First-principles data

LaBiSnS5 (Pnma) | r2SCAN+rVV10 | magnetic moment: 0.00 μB/atom
TiNb4Se8 (P63/mmc) | r2SCAN+rVV10 | magnetic moment: 0.02 μB/atom
MgSO4·5H2O (P-1) | r2SCAN+rVV10 | magnetic moment: 0.00 μB/atom
Mg2InC (P3m1) | r2SCAN | magnetic moment: 0.00 μB/atom
VCr2Cu (P4/nmm) | r2SCAN | magnetic moment: 0.00 μB/atom
AlP3O6N2 (C2) | r2SCAN+rVV10 | magnetic moment: 0.00 μB/atom
In2Ge (P21/m) | PBEsol | magnetic moment: 0.00 μB/atom
Mn2PdGa (I4/mmm) | r2SCAN (remark: the magnetic order is undecided) | magnetic moment: 0.73 μB/atom
ordered Sc0.75Ga0.25N (P2/m) | r2SCAN | magnetic moment: 0.00 μB/atom
WSe5 (P21) | r2SCAN+rVV10 | magnetic moment: 0.00 μB/atom
lithium iron(III) pyrophosphate (Aem2) | r2SCAN+U | magnetic moment: 0.00 μB/atom
LaW2As5 (P-1) | r2SCAN+rVV10 | magnetic moment: 0.00 μB/atom